Compound  Space group  Functional  Result
Pa$_{2}$N$_{2}$Po  I4/mmm  r²SCAN  calculated band gap 0.0 eV
Y$_{4}$AgAl  P4/mmm  r²SCAN  average atomic basin volume of yttrium from Bader analysis 22.7 Å³; average atomic basin volume of silver from Bader analysis 33.0 Å³; average atomic basin volume of aluminum from Bader analysis 34.2 Å³
Mg$_{6}$PdGa$_{2}$  P$\bar{6}$2m  r²SCAN  interband ε$_{2}$ at 3 eV 9.6; interband ε$_{2}$ at 5 eV 2.4
Tl$_{3}$Cu$_{2}$CrF$_{9}$  C2/m  r²SCAN+U  Cr 3d orbital occupancy per atom 3.9; E$_{F}$-referenced center of mass of the occupied Cr 3d partial DOS -3.99 eV; F 2p orbital occupancy per atom 5.6; E$_{F}$-referenced center of mass of the occupied F 2p partial DOS -5.42 eV
Sr$_{2}$AgIn$_{2}$  C2/m  r²SCAN  principal EFG component V$_{zz}$ at the Ag site 6.49 ×10²¹ V/m²; (V$_{xx}$ − V$_{yy}$)/V$_{zz}$ at the Ag site 0.49
Cu$_{9}$ZnGa$_{2}$  P4/mmm  r²SCAN  elastic stiffness constant C$_{11}$ 176 GPa; elastic stiffness constant C$_{12}$ 131 GPa; elastic stiffness constant C$_{13}$ 139 GPa; elastic stiffness constant C$_{33}$ 171 GPa; elastic stiffness constant C$_{44}$ 88.3 GPa; elastic stiffness constant C$_{66}$ 77.5 GPa
ScMgPt2Al2  P-3m1  r²SCAN  mean atoms-in-molecules (AIM) charge on Sc 1.62 e; mean atoms-in-molecules (AIM) charge on Mg 1.61 e; mean atoms-in-molecules (AIM) charge on Pt -3.24 e; mean atoms-in-molecules (AIM) charge on Al 1.62 e
CsRb$_{5}$H$_{6}$  C2/m  r²SCAN+rVV10  energy separation ΔE to the next valence band 0.08 eV